[binary-encounter-Bethe (BEB) theory on Hartree-Fock orbitals with an ωB97M-V threshold] gaseous SiF(OH)3, name: fluorotrihydroxysilane (remark: not checked against measurements): total electron impact ionisation cross-section at 200 eV = 7.15 Å², total electron impact ionisation cross-section at 500 eV = 4.57 Å², total electron impact ionisation cross-section at 1000 eV = 2.87 Å²
[binary-encounter-Bethe (BEB) theory on Hartree-Fock orbitals with an ωB97M-V threshold] gaseous ZnFCl, name: chlorofluorozinc (remark: not checked against measurements): total electron impact ionisation cross-section at 200 eV = 5.67 Å², total electron impact ionisation cross-section at 500 eV = 3.72 Å², total electron impact ionisation cross-section at 1000 eV = 2.40 Å²
[binary-encounter-Bethe (BEB) theory on Hartree-Fock orbitals with an ωB97M-V threshold] gaseous SiO2, name: silicon dioxide (remark: not checked against measurements): total electron impact ionisation cross-section at 200 eV = 4.43 Å², total electron impact ionisation cross-section at 500 eV = 2.73 Å², total electron impact ionisation cross-section at 1000 eV = 1.69 Å²
[binary-encounter-Bethe (BEB) theory on Hartree-Fock orbitals with an ωB97M-V threshold] gaseous GeF4(NCMe), name: (acetonitrile)tetrafluorogermanium (remark: not checked against measurements): total electron impact ionisation cross-section at 200 eV = 10.2 Å², total electron impact ionisation cross-section at 500 eV = 6.54 Å², total electron impact ionisation cross-section at 1000 eV = 4.13 Å²
[binary-encounter-Bethe (BEB) theory on Hartree-Fock orbitals with an ωB97M-V threshold] gaseous BF3(NCMe), name: (acetonitrile)trifluoroboron (remark: not checked against measurements; its ionization threshold is unsure): total electron impact ionisation cross-section at 200 eV = 8.59 Å², total electron impact ionisation cross-section at 500 eV = 5.52 Å², total electron impact ionisation cross-section at 1000 eV = 3.47 Å²
[binary-encounter-Bethe (BEB) theory on Hartree-Fock orbitals with an ωB97M-V threshold] gaseous CF3OO, name: trifluoromethylperoxyl radical (remark: not checked against measurements): total electron impact ionisation cross-section at 200 eV = 6.07 Å², total electron impact ionisation cross-section at 500 eV = 4.12 Å², total electron impact ionisation cross-section at 1000 eV = 2.65 Å²
[binary-encounter-Bethe (BEB) theory on Hartree-Fock orbitals with an ωB97M-V threshold] gaseous BOBr, name: bromooxoboron (remark: not checked against measurements): total electron impact ionisation cross-section at 200 eV = 4.90 Å², total electron impact ionisation cross-section at 500 eV = 2.91 Å², total electron impact ionisation cross-section at 1000 eV = 1.77 Å²
[binary-encounter-Bethe (BEB) theory on Hartree-Fock orbitals with an ωB97M-V threshold] gaseous HfF4(NH3), name: amminetetrafluorohafnium (remark: not checked against measurements; Hartree-Fock's electronic state may differ from DFT's): total electron impact ionisation cross-section at 200 eV = 8.72 Å², total electron impact ionisation cross-section at 500 eV = 5.75 Å², total electron impact ionisation cross-section at 1000 eV = 3.66 Å²
[binary-encounter-Bethe (BEB) theory on Hartree-Fock orbitals with an ωB97M-V threshold] gaseous MeCN, name: acetonitrile (remark: not checked against measurements): total electron impact ionisation cross-section at 200 eV = 4.66 Å², total electron impact ionisation cross-section at 500 eV = 2.79 Å², total electron impact ionisation cross-section at 1000 eV = 1.70 Å²
[binary-encounter-Bethe (BEB) theory on Hartree-Fock orbitals with an ωB97M-V threshold] gaseous SnCl4, name: tin tetrachloride (remark: not checked against measurements): total electron impact ionisation cross-section at 200 eV = 11.0 Å², total electron impact ionisation cross-section at 500 eV = 6.30 Å², total electron impact ionisation cross-section at 1000 eV = 3.77 Å²
[binary-encounter-Bethe (BEB) theory on Hartree-Fock orbitals with an ωB97M-V threshold] gaseous GeH3F, name: fluorogermane (remark: not checked against measurements): total electron impact ionisation cross-section at 200 eV = 4.09 Å², total electron impact ionisation cross-section at 500 eV = 2.45 Å², total electron impact ionisation cross-section at 1000 eV = 1.50 Å²
[binary-encounter-Bethe (BEB) theory on Hartree-Fock orbitals with an ωB97M-V threshold] gaseous VOF3, name: trifluorooxovanadium (remark: not checked against measurements; Hartree-Fock's electronic state may differ from DFT's): total electron impact ionisation cross-section at 200 eV = 6.22 Å², total electron impact ionisation cross-section at 500 eV = 4.22 Å², total electron impact ionisation cross-section at 1000 eV = 2.72 Å²
[binary-encounter-Bethe (BEB) theory on Hartree-Fock orbitals with an ωB97M-V threshold] gaseous HCOF, name: formyl fluoride (remark: not checked against measurements): total electron impact ionisation cross-section at 200 eV = 3.66 Å², total electron impact ionisation cross-section at 500 eV = 2.38 Å², total electron impact ionisation cross-section at 1000 eV = 1.51 Å²
[binary-encounter-Bethe (BEB) theory on Hartree-Fock orbitals with an ωB97M-V threshold] gaseous TiF3(OH), name: trifluoro(hydroxo)titanium (remark: not checked against measurements; Hartree-Fock's electronic state may differ from DFT's): total electron impact ionisation cross-section at 200 eV = 6.58 Å², total electron impact ionisation cross-section at 500 eV = 4.41 Å², total electron impact ionisation cross-section at 1000 eV = 2.83 Å²
[binary-encounter-Bethe (BEB) theory on Hartree-Fock orbitals with an ωB97M-V threshold] gaseous AsO2Cl, name: chlorodioxoarsenic (remark: not checked against measurements): total electron impact ionisation cross-section at 200 eV = 6.57 Å², total electron impact ionisation cross-section at 500 eV = 4.00 Å², total electron impact ionisation cross-section at 1000 eV = 2.46 Å²
[binary-encounter-Bethe (BEB) theory on Hartree-Fock orbitals with an ωB97M-V threshold] gaseous CF3SF5, name: trifluoromethylsulfur pentafluoride (remark: not checked against measurements; its ionization threshold is unsure): total electron impact ionisation cross-section at 200 eV = 10.1 Å², total electron impact ionisation cross-section at 500 eV = 6.95 Å², total electron impact ionisation cross-section at 1000 eV = 4.50 Å²
[binary-encounter-Bethe (BEB) theory on Hartree-Fock orbitals with an ωB97M-V threshold] gaseous SeF4, name: selenium tetrafluoride (remark: not checked against measurements): total electron impact ionisation cross-section at 200 eV = 6.05 Å², total electron impact ionisation cross-section at 500 eV = 4.05 Å², total electron impact ionisation cross-section at 1000 eV = 2.59 Å²